First-principles data

compound  symmetry  theory  lattice constant a [Å]  observed
Co₂Sc  Fd-3m, #227  revPBE  6.950  a = 6.928 Å (MgCu2 type)